Calculated properties

Formula; Symmetry; System; Functional; Remark; Result
amorphous InGaZnO4 generated with a cooling rate of 270 K/ps; -; "O atom (bonded to 2 Ga and 1 Zn; 3.87 Å from the defect) at an O vacancy (charge 0; the missing O was bonded to 2 In and 1 Zn; nearest metals Zn at 1.7 Å, In at 1.8 Å, In at 2.3 Å, Ga at 3.2 Å and Ga at 3.2 Å)"; r2SCAN; "not checked against measurements; a learned potential made the glass; with the core hole its sign may differ"; "initial-state O 1s binding-energy shift (relative to its element's mean in the defect-free film) 0.31 eV; initial-state O 1s binding-energy shift (relative to the same atom without the defect) -0.07 eV"
InMe3 adsorbed on amorphous SiO2 with 4.1 Si-CH3 per nm²; -; coverage 0.69 per nm², reacted: split into InC2H6 (on O) and CH3 (on Si), 1 In-C bond opened; ωB97M-V//r²SCAN+rVV10; "not checked against measurements; one small patch, and a learned potential made the glass; other products may be lower"; reactive adsorption energy from the gas (negative if exothermic) -1.62 eV
amorphous HfO2 with 6.7 OH/nm²; -; "reaction Hf(NEtMe)4 → HfC12H32N4(H)* (in which the surface's O-H bond parts, with what it took from the surface in brackets; Hf(NEtMe)4 = tetrakis(ethylmethylamido)hafnium) at a full inhibitor layer of aniline (bound by aniline + OH* → C6H6N* + H2O; 4.2 per nm²), 1.19 nm² surface unit cell, gas-phase pressure of 10 Pa"; transition-state theory on r²SCAN+rVV10; "not checked against measurements; a product has no bond to the surface, and might desorb; a surface atom is drawn up, over an unknown barrier; an unconfirmed saddle; crowded by its periodic images; one patch of a glass that a learned potential made; the product can fall back, so it assumes a further step that takes 1 s; with estimated vibrations"; "log10 of the net rate per site in s⁻¹, ignoring competing reactions (150 °C) -31.4; log10 of the net rate per site in s⁻¹, ignoring competing reactions (250 °C) -29.3; log10 of the net rate per site in s⁻¹, ignoring competing reactions (350 °C) -27.8"
SnF4(001) slab; -; reaction Sn(hfac)2* + 2 F* → Sn vacancy + SnF2(hfac)2(g) at a top Sn atom (originally bonded to 6 F), 1.65 nm^2 surface supercell; rev-vdW-DF2//r²SCAN+rVV10; not checked against measurements; desorption energy of the etch product 2.55 eV
the gas-phase ion-pair formation e⁻ + Si(O)H2 → SiH2⁺ + O⁻ + e⁻; -; -; PBE0-D3(BJ)//ωB97X-D3(BJ); not checked against measurements; thermochemical threshold energy at 0 K 13.71 eV
alpha-SnO; -; magnesium at the tin position, atoms exchanged with reservoirs of the pure elements; HSE06; "an unsure finite-size correction; not checked against measurements"; "formation energy with Fermi level in mid gap -2.27 eV; most stable charge with Fermi level in mid gap 0.00 e; formation energy with Fermi level at valence band top (charge 0) -2.27 eV"
intermediate 1 in the scission of the In-O bond of In2O3 (cluster model In(OH)2(H2O)-OIn(OH)2(H2O)) by H3PO4 in an aqueous medium; -; "3 further explicit waters, etchant at 1 mol/L, a path on which the metal first binds the new group; at this point: with the bond whole and a new group other than water on the metal"; B3LYP-D4/C-PCM; -; In-O distance (bond to the leaving group) 2.160 Å
GaAs(110) passivated with one OH group on every outermost Ga and one H atom on every outermost As; -; band of the bend of OH bonded to Ga (6 modes per cell), supercell cross-section 1.4 nm²; r²SCAN+rVV10; not checked against measurements; infrared intensity (per cell, field normal to the surface) 110 km/mol
SiMe3(OMe) adsorbed on Si(100)-(2×1), with one OH and one H on each dimer, and every OH on the same side of the row; -; non-dissociative adsorption, θ = 0.85 nm⁻²; HSE06-D3//r²SCAN+rVV10; not checked against measurements; adsorption energy (negative if bound) -0.75 eV
amorphous multicomponent oxide with In, Ga and Zn cations in a mole ratio of 10:1:1; -; "O atom (bonded to 3 In; 3.94 Å from the defect) at interstitial H (charge +1; as a hydroxyl; nearest metals Zn at 2.2 Å, In at 2.5 Å, In at 2.6 Å, In at 2.7 Å and In at 2.9 Å)"; r2SCAN; "such values missed their lab check; a learned potential made the glass"; "quadrupole coupling C_Q of ¹⁷O -2.95 MHz; field-gradient asymmetry η 0.46"
HF-assisted hydrolysis of the Si–F bond in Si(OSiH3)2(OH)–F (a cluster model of fluorinated SiO2) in aqueous solution; -; 3 additional explicit H₂O, etchant at 1 mol L⁻¹, associative reaction path; LC-ωPBE-D3(BJ)/SMD//B3LYP-D4; "this method missed its lab check; the change with temperature is unreliable"; log10 of the Eyring rate per bond in s⁻¹ (80 °C, 1 mol/L of etchant) -0.5
Si(OEt)4 adsorbed on β-Si3N4(0001) with 6.0 NH2 and 6.0 NH per nm²; -; non-dissociative adsorption, θ = 0.67 nm⁻²; r²SCAN+rVV10; -; shortest hydrogen bond (N-H···O, from the surface's H to the acceptor) 2.12 Å
Al on Ga's site near the interface of amorphous HfO2 on amorphous InGa3Zn2O8; -; 1.1 Å into the amorphous InGa3Zn2O8 from interface 1; HISS; "one site in one model; shallow levels aren't counted"; stable charge across the gap of amorphous InGa3Zn2O8 0.00 e
reaction Cu(CF3C(O)CC(CF3)O)(vtms)* → Cu(vtms)* + CF3C(O)CC(CF3)O* on Cu(111); -; vtms: vinyltrimethylsilane, SiC5H12; harmonic transition-state theory on r²SCAN+rVV10//rev-vdW-DF2; "the same calculation in rev-vdW-DF2 missed its lab check on barriers; no saddle was found on the path"; "log10 of the forward rate constant in s⁻¹ (200 °C) 11.0; log10 of the forward rate constant in s⁻¹ (300 °C) 11.5; log10 of the forward rate constant in s⁻¹ (400 °C) 11.9"
amorphous InGaO_x (In/Ga = 2/1); -; "O atom (neighbours Ga at 1.95 Å (which has 4 O), In at 2.11 Å (5 O), In at 2.21 Å (5 O), In at 2.35 Å (6 O); 2.15 Å from the defect) at an O vacancy (charge +1; the missing O was bonded to 4 In; nearest metals In at 2.1 Å, In at 2.2 Å, In at 2.4 Å, In at 2.5 Å and Ga at 3.4 Å)"; LAK on r²SCAN geometries; "a learned potential made the glass; it may ionize in a larger cell; this form is never the stable one in HSE06"; "net s spin on the atom (in its PAW sphere) 0.008 electrons; net p spin on the atom (in its PAW sphere) 0.036 electrons"
zircon-type ZrSiO4; -; vacancy on the zirconium sublattice, charge +1, spin 1/2, about C1 symmetry, nucleus: Zr with 8 O at 2.00 to 2.38 Å, 2.38 Å from the atom with the most spin; DD-PBE0 on HSE06 geometries; the state is in doubt; net spin on the atom (in its Voronoi cell) -0.009 electrons
solid Mo(C8H11N)(CO)3 (C8H11N has SMILES CN(C)c1ccccc1); -; molecular solid, space group: P-1, formula units per primitive cell: 4, packing: hypothetical, from the Cr analog; PBE0-D4//rev-vdW-DF2; the same calculation in rev-vdW-DF2 missed its lab check on differences between like compounds; "static sublimation energy (no vibrations) 117.9 kJ/mol; sublimation enthalpy at 298 K (estimated as the static energy minus 2RT) 113.0 kJ/mol; D4 dispersion part of the static sublimation energy 94.8 kJ/mol"
beta-Ga2O3; -; antimony at the gallium position, Ga_oct site, defect charge +2; HSE06; -; "distance from Sb to O (the 3 nearest O) 1.96 Å; stretching force constant between Sb and O (the 3 nearest O) 14.1 eV/Å²; distance from Sb to O (the 4th nearest O) 1.99 Å; stretching force constant between Sb and O (the 4th nearest O) 11.6 eV/Å²; distance from Sb to O (the 5th to 6th nearest O) 2.01 Å; stretching force constant between Sb and O (the 5th to 6th nearest O) 9.3 eV/Å²"
anosovite-type Ta3N5; -; silicon at the nitrogen position, 8f Wyckoff site, 4 Ta neighbours, mean distance 2.12 Å; r²SCAN with HSE06 band edges; "a lower state may be missing; a charge may not be stable; this method missed its lab check"; "transition level above valence band (+5/+3) 1.87 eV; transition level below conduction band (+5/+3) 0.40 eV"
all-amorphous Al2O3-on-In3GaZn2O8 stack; -; "Zn atom (bonded to 4 O at 1.93 to 2.01 Å; 7.3 Å into the amorphous In3GaZn2O8 from the interface) in a stack"; r²SCAN ΔSCF on HSE06 geometries; "atoms' shifts narrowly missed their lab check; one small model of the interface"; core-level Zn 2p binding-energy shift (relative to the mean line inside the amorphous In3GaZn2O8) -0.10 eV
polar orthorhombic ZrO2 (space group 29) with cation-site Ga at 6.25% and compensating O vacancies on 1.56% of the O sublattice; -; ε_biax = +1%, (111) film, one Zr30Ga2O63 SQS, monodomain, axes: 1 long, 3 along P (P = 0 in fluorite); LDA; not checked against measurements; "piezoelectric constant e33 -1.24 C/m²; piezoelectric constant e31 -0.54 C/m²; piezoelectric constant e32 -1.69 C/m²; piezoelectric constant e15 -0.10 C/m²; piezoelectric constant e24 1.09 C/m²"
Ru; P63/mmc; F trapped at a vacancy, F next to 3 Ru, including the vacancy's formation, F taken from HF with release of H2; RPBE on rescaled r²SCAN geometries; not checked against measurements; "solution energy (without zero-point energy) 4.77 eV; solution energy (with zero-point energy from r2SCAN) 4.71 eV"
reaction Al(CH3CH(CH2)CH3)3* → Al(CH3CH(CH2)CH3)2* + CH3CH(CH2)CH3* on Al/Ni-terminated NiAl(110) precovered with 3.0 (Cp) per nm²; -; cell cross-section 1.64 nm^2; RPBE//rev-vdW-DF2; "it may split as it lands; the barrier may be too high, as the path starts above the reactants' lowest state; the saddle has no imaginary mode on a rigid slab; the reactant is unbound in this method, so this means little"; activation barrier from the adsorbed reactant 3.02 eV
reaction MoF6(g) + 3 H2O(g) → Mo(s) + 3/2 O2(g) + 6 HF(g); -; -; ωB97M-V with measured sublimation enthalpies; this method missed its lab check; reaction enthalpy at 298 K 6.82 eV